Simulation summary

formula, space group, theory, electron occupation of the 3p subshell per chlorine atom, barycentre of the filled part of the Cl 3p band referenced to the valence band edge Ev [eV]
C18H15ClO4, P21, r2SCAN+rVV10, 5.1, -3.36